Li2RaSnS4 (No. 121)
functional: HSE06
calculated min. direct gap: 3.66 eV

CsAu3Te2 (No. 164)
functional: r2SCAN+rVV10
calculated min. direct gap: 2.25 eV

NaAgIn2S4 (No. 10)
functional: HSE06
calculated min. direct gap: 1.24 eV
ρ: 4.96 g/cm3
energy relative to competing phases: 44 meV/atom

TlGa2TeCl5 (No. 2)
functional: HSEsol
calculated min. direct gap: 3.97 eV
calculated E_g^SOC: 3.73 eV
ρ: 3.58 g/cm3
energy relative to competing phases: 18 meV/atom